First-principles data

DD-PBE0 on HSE06 geometries predicts that interstitial O in wurtzite AlN (P63mc) (charge -1, spin 1/2, about Cs symmetry, nucleus: Al with 5 N at 1.92 to 2.05 Å, 2.05 Å from the atom with the most spin) (remark: this charge is never the stable one) has a ²⁷Al nuclear quadrupole coupling constant (NQCC) of 2.22 MHz and a site spin magnetisation (Voronoi-cell integration) of 0.018 electrons.
HSE06 gives an arsenic-on-aluminum substitution in sapphire (Al2O3) (charge -1, spin 1/2, about C3 symmetry, nucleus: Al with 6 O at 1.87 to 1.98 Å, 3.19 Å from the atom with the most spin) a ²⁷Al nuclear quadrupole coupling constant (NQCC) of 2.32 MHz, a η_EFG of 0.00, a site spin magnetisation (Voronoi-cell integration) of 0.010 electrons, a site-projected net spin of s character (PAW sphere) of -0.001 electrons, a N_p↑ − N_p↓ in the atom's PAW sphere of -0.001 electrons and a d-orbital spin population in the atom's PAW sphere of 0.001 electrons.